DFT results

w-AlN, B_Al–Y_Al center, charge -1, spin 1/2, about Cs symmetry, nucleus: N with 1 B at 1.52 Å, 2 Al at 1.86 Å and 1 Y at 2.17 Å, 1.52 Å from the atom with the most spin; DD-PBE0 on HSE06 geometries (remark: the sign means little, as η is near 1); CQ(¹⁴N): 1.47 MHz